First-principles data

We ran optB88-vdW on AlGa2LuO6 (R3) and found that its enthalpy of formation is -2.74 eV per atom.